Computed values

Compound  Symmetry  System  Theory  Result
Ta3NbW4  P4/mmm, #123  -  r²SCAN  density of states within about 0.2 eV of the Fermi level 0.698 states/eV per atom
ZrTiGe2O8  Immm, #71  under an applied pressure of 5 GPa  WC  theoretical band gap 1.44 eV